{"compound": "BePb4SSe4", "space_group": "I4/m", "method": "HSE06", "calculated min. direct gap [eV]": 1.541}
{"compound": "MgRhZn2O6", "space_group": "R3", "system": "at 5 GPa", "method": "PBEsol", "atomic volume [A^3/atom]": 10.0}
{"compound": "HfInPd2", "space_group": "P4/mmm", "system": "+0.75% uniaxial strain parallel to [100]", "method": "r²SCAN", "calculated energy gap [eV]": 0.00, "experiment": "unstrained HfInPd2 (Heusler, Fm-3m): band gap = 0 eV (a metal, no gap)"}
{"compound": "Ge5SiSn6", "space_group": "P3m1", "system": "ε_biax = -1.6% in the (0001) plane", "method": "PBEsol", "atomic volume [A^3/atom]": 27.7}